Computed values

We ran DFT-r2SCAN on a single H trapped at an O vacancy in amorphous Ga–Zn–O with an Ga:Zn cation ratio of 2:1 (q = +1, d(H–Zn) = 1.63 Å, d(H–Ga) = 1.79 Å, d_min(H···O) = 2.39 Å) (remark: a learned potential made the glass; this method's wavenumbers just missed their lab check) and found that its highest harmonic wavenumber of H is 1686 cm⁻¹ and its H Bader charge is -0.47 e.
When interstitial H in amorphous In-Ga-Zn oxide (In:Ga:Zn = 2:2:1) (charge -1, with H bonded to Zn at 1.68 Å, Ga at 1.69 Å, and 2.56 Å from the nearest O) is calculated with DFT-r2SCAN (remark: a learned potential made the glass; this method's wavenumbers just missed their lab check), the highest harmonic wavenumber of H is 1588 cm⁻¹ and the H Bader charge is -0.43 e.
We ran DFT-r2SCAN on a single H trapped at an O vacancy in amorphous In–Ga–O with an In:Ga cation ratio of 3:1 (defect charge state +1, H environment: 3 bonded In (2.00, 2.04, 2.17 Å), nearest O (2.66 Å)) (remark: a learned potential made the glass; this method's wavenumbers just missed their lab check) and found that its highest harmonic wavenumber of H is 1114 cm⁻¹ and its H Bader charge is -0.49 e.
We ran DFT-r2SCAN on an O vacancy holding one H in amorphous InGaZnO4 of low density (5.53 g/cm³) (charge +1, with H bonded to In at 1.94 Å, In at 1.97 Å, and 2.66 Å from the nearest O) (remark: a learned potential made the glass; this method's wavenumbers just missed their lab check) and found that its highest harmonic wavenumber of H is 1129 cm⁻¹ and its H Bader charge is -0.47 e.
When V_O containing one H in amorphous In_2Ga_3Zn_1O_x (q = -1, d(H–Ga) = 1.63 Å, d(H–In) = 2.06 Å, d_min(H···O) = 2.39 Å) is calculated with DFT-r2SCAN (remark: a learned potential made the glass; this method's wavenumbers just missed their lab check), the highest harmonic wavenumber of H is 1715 cm⁻¹ and the H Bader charge is -0.49 e.
We ran DFT-r2SCAN on a single H trapped at an O vacancy in amorphous In–Zn–O with an In:Zn cation ratio of 2:1 (In–H–In bridge in charge state +1, bonds of 1.92 and 2.03 Å, min. H···O separation 2.63 Å) (remark: a learned potential made the glass; this method's wavenumbers just missed their lab check) and found that its highest harmonic wavenumber of H is 1348 cm⁻¹ and its H Bader charge is -0.48 e.
When an O vacancy holding one H in amorphous In-Ga-Zn oxide (In:Ga:Zn = 2:1:1) (charge +1, with H bonded to Ga at 1.71 Å, In at 1.96 Å, and 2.74 Å from the nearest O) is calculated with DFT-r2SCAN (remark: a learned potential made the glass; this method's wavenumbers just missed their lab check), the highest harmonic wavenumber of H is 1424 cm⁻¹ and the H Bader charge is -0.47 e.
When interstitial H in amorphous In-Zn oxide (In:Zn = 1:1) (charge -1, with H bonded to Zn at 1.66 Å, In at 1.88 Å, and 2.62 Å from the nearest O) is calculated with DFT-r2SCAN (remark: a learned potential made the glass; this method's wavenumbers just missed their lab check), the highest harmonic wavenumber of H is 1602 cm⁻¹ and the H Bader charge is -0.43 e.